PBEsol+D3(BJ) run on Ca1 P2 Zn2 (P-3m1, no. 164), biaxial ε∥ = +1%, (0001) plane finished: electron effective mass m* = 0.32 m_e
DFT (LDA) run on BaPbZr2O6 (I4mm) (remark: doubtful) finished: electron effective mass m* = 0.57 m_e
DFT-r2SCAN run on PtSe2, sheet, -0.5% uniaxial strain in its plane, at right angles to a shortest lattice vector (remark: doubtful) finished: electron effective mass m* = 0.31 m_e
DFT-PBE run on Ba1 O6 Pb1 Sn2 (Amm2, no. 38), biaxial ε∥ = +1%, (001) plane finished: electron effective mass m* = 0.21 m_e
TASK run on KNaCl2 (P-3m1), -0.75% biaxial strain in the (0001) plane finished: electron effective mass m* = 0.49 m_e
DFT-PBE run on Pb3GeSSe2Te, sheet, +0.75% uniaxial strain along a shortest lattice vector finished: electron effective mass m* = 0.16 m_e
PBE+rVV10L run on Cu2PbO2 (C2/c), -2.25% biaxial strain in the (001) plane finished: electron effective mass m* = 0.41 m_e
DFT-PBEsol run on Hf2ZrSnS8 (I-42m) finished: electron effective mass m* = 0.51 m_e
DFT-PBE run on O3 Si1 Zn1 (Imm2, no. 44) finished: electron effective mass m* = 0.31 m_e
PBE+D3(BJ) run on ordered Mg0.5Zn0.5Cl2 (C2/m, no. 12), (100) plane strained biaxially by +3.6%, remaining dimensions unchanged finished: electron effective mass m* = 0.47 m_e
DFT-PBE run on Ge2 La1 O8 Ta1 (I-4m2, no. 119) finished: electron effective mass m* = 0.43 m_e
PBE+D3(BJ) run on Ag2 Mg3 Te4 (P-43m, no. 215) finished: electron effective mass m* = 0.10 m_e
DFT-PBE run on O7 Ta1 Y3 (Cmcm, no. 63), biaxial ε∥ = -2%, (001) plane (remark: doubtful) finished: electron effective mass m* = 1.66 m_e
DFT-PBE run on Sr3AlAs3 (Cmce), -1.5% uniaxial strain along [100] finished: electron effective mass m* = 0.51 m_e
mBJ run on Al2 Ga3 In1 N6 (Cm, no. 8), (001) plane strained biaxially by +2%, remaining dimensions unchanged finished: electron effective mass m* = 0.25 m_e
DFT-r2SCAN run on Ge1 La1 O7 Si1 Y1 (P1, no. 1), (010) plane strained biaxially by +3.6%, remaining dimensions unchanged finished: electron effective mass m* = 0.51 m_e
DFT (LDA) run on Ba1 Mg2 P2 (P-3m1, no. 164) finished: electron effective mass m* = 0.38 m_e
r2SCAN+D4 run on alpha-Bi2SeO5 (Aem2), -4.5% biaxial strain in the (100) plane, other dimensions held finished: electron effective mass m* = 0.71 m_e
DFT-PBE run on ordered Mg0.375Cd0.125Zn0.5S (Pm, no. 6) finished: electron effective mass m* = 0.20 m_e
r2SCAN+rVV10 run on ordered GaP0.25As0.25Sb0.5 (Cm, no. 8) (remark: doubtful) finished: electron effective mass m* = 0.06 m_e
SCAN run on ordered Ta0.25Nb0.75N (Pmm2, no. 25), -3% [010] uniaxial strain (remark: doubtful) finished: electron effective mass m* = 0.46 m_e
DFT (LDA) run on Ag2TaNbO6 (R-3) finished: electron effective mass m* = 0.44 m_e
GLLB-SC run on Ca3 P2 (P-3m1, no. 164), +2% [11-20] uniaxial strain finished: electron effective mass m* = 0.52 m_e
DFT-PBE run on Ga1 N2 Sb1 (P3m1, no. 156) (remark: doubtful: the gap is so narrow that the bands may be inverted) finished: electron effective mass m* = 0.80 m_e
optB88-vdW run on ordered Sn0.4Si0.6C (P3m1, no. 156) finished: electron effective mass m* = 0.39 m_e
mBJ run on Ge1 O6 Sr1 Ti2 (P4/mmm, no. 123), 6 GPa (remark: doubtful) finished: electron effective mass m* = 0.73 m_e
DFT-PBE run on ordered Na0.25Rb0.75H (Pmmm, no. 47) finished: electron effective mass m* = 0.49 m_e
DFT-PBE run on ordered Mg2Cd0.5Zn0.5As2 (Pm, no. 6), biaxial ε∥ = -1.5%, (100) plane finished: electron effective mass m* = 0.21 m_e
DFT-r2SCAN run on ordered Sn0.5Si0.5O2 (P-3m1, no. 164) finished: electron effective mass m* = 0.50 m_e
DFT-PBEsol run on O5 Ta2 (Pmmn, no. 59), +1.5% [010] uniaxial strain finished: electron effective mass m* = 0.42 m_e
DFT-PBEsol run on ordered Ga0.5Al0.5As0.5P0.5 (Pm, no. 6), -1.5% [010] uniaxial strain finished: electron effective mass m* = 0.30 m_e
PBE+D4 run on Bi2Te2S, sheet, +4% biaxial strain in its plane finished: electron effective mass m* = 0.08 m_e